Simulation summary

HfO₂/SiO₂ (IL)/Si(001), Si atom (bonded to 1 O at 1.62 Å and 3 Si at 2.33 to 2.35 Å; bonded to the added O; 2.8 Å into the Si from the Si/SiO2 interface at the channel's upper face) at interstitial O (charge 0; 3.5 Å into the Si from the Si/SiO2 interface at the channel's upper face) in a stack by r²SCAN ΔSCF on HSE06 geometries (remark: atoms' shifts narrowly missed their lab check; one small model of the interface; the frozen core made Si's shifts 12% too large in test molecules) -> core-level Si 2p binding-energy shift (relative to the same atom without the defect) 0.61 eV
sinoite (Si₂N₂O), nitrogen–nitrogen defect pair (NO–NO), charge +2, atom: Si with 4 N at 1.68 to 1.95 Å, 1.9 Å from the defect by HSE06 ΔSCF on r²SCAN geometries (remark: such values missed their lab check; the frozen core may make Si's shifts 10 to 20% too large) -> core-level Si 2p binding-energy shift (relative to the perfect crystal) 1.65 eV
SiO₂ on (110) silicon, Si atom (bonded to 1 P at 2.34 Å and 3 Si at 2.35 to 2.40 Å; bonded to the added P; 0.8 Å into the Si from the interface) at a Si dangling bond (backed by two O and one Si) with P in place of the Si (charge 0; 1.5 Å into the amorphous SiO2 from the interface) in a stack by r²SCAN ΔSCF on HSE06 geometries (remark: atoms' shifts narrowly missed their lab check; one small model of the interface; the frozen core made Si's shifts 12% too large in test molecules) -> core-level Si 2p binding-energy shift (relative to the mean line inside the Si without the defect) -0.13 eV
Si₄O₅N₂ on (001) silicon, Si atom (bonded to 1 F at 1.58 Å, 2 O at 1.64 to 1.66 Å and 1 N at 1.76 Å; bonded to the added F; 2.5 Å into the amorphous Si4O5N2 from the interface) at an O vacancy with added 2 F (charge 0; 1.5 Å into the amorphous Si4O5N2 from the interface) in a stack by PBEsol ΔSCF on HSE06 geometries (remark: atoms' shifts narrowly missed their lab check; one small model of the interface; the frozen core made Si's shifts 12% too large in test molecules) -> core-level Si 2p binding-energy shift (relative to the same atom without the defect) 0.36 eV, initial-state part of the Si 2p shift (relative to the same atom without the defect) 0.11 eV, final-state (screening) part of the Si 2p shift (relative to the same atom without the defect) 0.25 eV
monoclinic HfO₂, silicon–tantalum defect pair (SiHf–TaHf), charge -1, atom: Si with 3 O at 1.75 to 1.81 Å, part of the defect by PBEsol ΔSCF on r²SCAN geometries (remark: such values missed their lab check; the frozen core may make Si's shifts 10 to 20% too large) -> core-level Si 2p binding-energy shift (relative to Si on Hf's site at charge 0) -2.87 eV
SiO₂/4H-SiC(11̄00) interface, Si atom (bonded to 3 C at 1.83 to 1.88 Å and 1 Si at 2.25 Å; bonded to the added Si; 1.3 Å into the 4H-SiC from the interface) at Si on C's site (charge 0; 0.2 Å into the amorphous SiO2 from the interface) in a stack by r²SCAN ΔSCF on HSE06 geometries (remark: atoms' shifts narrowly missed their lab check; one small model of the interface; the frozen core made Si's shifts 12% too large in test molecules) -> core-level Si 2p binding-energy shift (relative to the same atom without the defect) -0.56 eV
amorphous SiO2 on monolayer MoS2, Si atom (bonded to 4 O at 1.58 to 1.76 Å; 2.3 Å from the defect's centre; 2.9 Å into the amorphous SiO2 from the interface) at an O vacancy (charge +2; 2.7 Å into the amorphous SiO2 from the interface) in a stack by PBEsol ΔSCF on HSE06+D3(BJ) geometries (remark: atoms' shifts narrowly missed their lab check; one small model of the interface; atoms move off their sites; not converged with the cell's size; the frozen core made Si's shifts 12% too large in test molecules) -> core-level Si 2p binding-energy shift (relative to the mean line inside the amorphous SiO2 without the defect) 1.20 eV, initial-state part of the Si 2p shift (relative to the mean line inside the amorphous SiO2 without the defect) 2.09 eV, final-state (screening) part of the Si 2p shift (relative to the mean line inside the amorphous SiO2 without the defect) -0.89 eV
4H-SiC (P6₃mc), sulfur–silicon defect pair (SC–SiC), 4H polytype, charge 0, on the C site with 4 Si at 1.88 to 1.90 Å and the C site with 4 Si at 1.89 Å, atom: Si with 4 Si at 2.14 to 2.16 Å, part of the defect by HSE06 ΔSCF on r²SCAN geometries (remark: such values missed their lab check; the frozen core may make Si's shifts 10 to 20% too large) -> core-level Si 2p binding-energy shift (relative to the mean over Si's sites in the perfect crystal) -2.78 eV
zinc-blende GaP, silicon–vacancy defect pair (SiGa–VGa), charge -2, atom: Si with 4 P at 2.22 to 2.30 Å, part of the defect by r²SCAN ΔSCF (remark: such values missed their lab check; one k-point can split like atoms by about 0.3 eV; the frozen core may make Si's shifts 10 to 20% too large) -> core-level Si 2p binding-energy shift (relative to Si on Ga's site at charge +1) -1.06 eV, initial-state part of the Si 2p shift (relative to Si on Ga's site at charge +1) -1.06 eV, final-state (screening) part of the Si 2p shift (relative to Si on Ga's site at charge +1) 0.00 eV
amorphous HfO₂ on an amorphous SiO₂ substrate, Si atom (bonded to 4 O at 1.61 to 1.67 Å; 2.6 Å from the defect's centre; 0.2 Å into the amorphous HfO2 from the interface) at interstitial H (charge +1; 0.9 Å into the amorphous SiO2 from the interface) in a stack by r²SCAN ΔSCF on HSE06 geometries (remark: atoms' shifts narrowly missed their lab check; one small model of the interface; the frozen core made Si's shifts 12% too large in test molecules) -> core-level Si 2p binding-energy shift (relative to the same atom without the defect) 0.38 eV
Al₂O₃/SiO₂ (IL)/Si(001), Si atom (bonded to 3 Si at 2.40 to 2.46 Å; 0.0 Å from the defect's centre; 0.2 Å into the Si from the Si/SiO2 interface at the channel's upper face) at a Si dangling bond (backed by three Si) (charge -1; 0.2 Å into the Si from the Si/SiO2 interface at the channel's upper face) in a stack by HSE06 ΔSCF (remark: atoms' shifts narrowly missed their lab check; one small model of the interface; the frozen core made Si's shifts 12% too large in test molecules) -> core-level Si 2p binding-energy shift (relative to the same atom without the defect) -1.55 eV
Al₀.₂₅Ga₀.₇₅N capped with Si₃N₄ on its polar surfaces, Si atom (bonded to 4 N at 1.71 to 1.81 Å; 1.8 Å from the defect's centre; 4.3 Å into the amorphous Si3N4 from the interface at the N face (000-1) of Al0.25Ga0.75N) at an N dangling bond (backed by two Si) (charge +1; 3.4 Å into the amorphous Si3N4 from the interface at the N face (000-1) of Al0.25Ga0.75N) in a stack by PBEsol ΔSCF on HSE06 geometries (remark: atoms' shifts narrowly missed their lab check; one small model of the interface; the defect has rebonded away from its first site; the frozen core made Si's shifts 12% too large in test molecules) -> core-level Si 2p binding-energy shift (relative to the mean line inside the amorphous Si3N4 without the defect) 0.62 eV, initial-state part of the Si 2p shift (relative to the mean line inside the amorphous Si3N4 without the defect) 0.68 eV, final-state (screening) part of the Si 2p shift (relative to the mean line inside the amorphous Si3N4 without the defect) -0.06 eV
zinc-blende GaAs (F-43m), As on Ga's site next to Si on Ga's site, charge +1, atom: Si with 4 As at 2.32 to 2.40 Å, part of the defect by HSE06 ΔSCF on r²SCAN geometries (remark: such values missed their lab check; one k-point can split like atoms by about 0.3 eV; the frozen core may make Si's shifts 10 to 20% too large) -> core-level Si 2p binding-energy shift (relative to Si on Ga's site at charge +1) -0.22 eV
Hf₀.₅Zr₀.₅O₂ (orthorhombic, (100) orientation) on SiO₂ (amorphous), Si atom (bonded to 3 O at 1.60 to 1.63 Å and 1 Si at 2.38 Å; 1.4 Å from the defect's centre; 4.9 Å into the amorphous SiO2 from the interface) at an O vacancy (charge 0; 5.7 Å into the amorphous SiO2 from the interface) in a stack by PBEsol ΔSCF on HSE06 geometries (remark: atoms' shifts narrowly missed their lab check; one small model of the interface; the alloy is an ordered stand-in; the frozen core made Si's shifts 12% too large in test molecules) -> core-level Si 2p binding-energy shift (relative to the same atom without the defect) -0.73 eV, initial-state part of the Si 2p shift (relative to the same atom without the defect) -0.31 eV, final-state (screening) part of the Si 2p shift (relative to the same atom without the defect) -0.42 eV
HfO2/SiO2 on Si0.75Ge0.25(001) strained to Si, Si atom (bonded to 2 O at 1.61 to 1.89 Å, 1 S at 2.06 Å and 1 Si at 2.35 Å; bonded to the added S; at the Si0.75Ge0.25/SiO2 interface at the channel's upper face) at a Si dangling bond (backed by one Ge, one O and one Si) with added S (charge +1; at the Si0.75Ge0.25/SiO2 interface at the channel's upper face) in a stack by PBEsol ΔSCF on HSE06 geometries (remark: atoms' shifts narrowly missed their lab check; one small model of the interface; the alloy is an ordered stand-in; the defect has rebonded away from its first site; the frozen core made Si's shifts 12% too large in test molecules) -> core-level Si 2p binding-energy shift (relative to the same atom without the defect) 1.55 eV, initial-state part of the Si 2p shift (relative to the same atom without the defect) 1.72 eV, final-state (screening) part of the Si 2p shift (relative to the same atom without the defect) -0.17 eV
Si₀.₅Ge₀.₅(001) channel strained to Si with HfO₂/SiO₂ as gate dielectric, Si atom (bonded to 1 P at 2.29 Å and 3 Si at 2.35 to 2.40 Å; bonded to the added P; 1.8 Å into the Si0.5Ge0.5 from the Si0.5Ge0.5/SiO2 interface at the channel's upper face) at a Si dangling bond (backed by one Ge, one O and one Si) with P in place of the Si (charge 0; 0.5 Å into the Si0.5Ge0.5 from the Si0.5Ge0.5/SiO2 interface at the channel's upper face) in a stack by r²SCAN ΔSCF on HSE06 geometries (remark: atoms' shifts narrowly missed their lab check; one small model of the interface; the alloy is an ordered stand-in; the frozen core made Si's shifts 12% too large in test molecules) -> core-level Si 2p binding-energy shift (relative to the mean line inside the Si0.5Ge0.5 without the defect) 0.07 eV
amorphous SiO2 on amorphous InGaZnO4 (model 2), Si atom (bonded to 4 O at 1.57 to 1.77 Å; 2.7 Å from the defect's centre; 5.1 Å into the amorphous SiO2 from the interface) at an O vacancy with added H (charge +3; 4.6 Å into the amorphous SiO2 from the interface) in a stack by PBEsol ΔSCF on HSE06 geometries (remark: atoms' shifts narrowly missed their lab check; one small model of the interface; includes a wider rearrangement of the stack; atoms move off their sites; the passivant doesn't stay bonded at the defect; the frozen core made Si's shifts 12% too large in test molecules) -> core-level Si 2p binding-energy shift (relative to the same atom without the defect) 2.08 eV, initial-state part of the Si 2p shift (relative to the same atom without the defect) 2.23 eV, final-state (screening) part of the Si 2p shift (relative to the same atom without the defect) -0.15 eV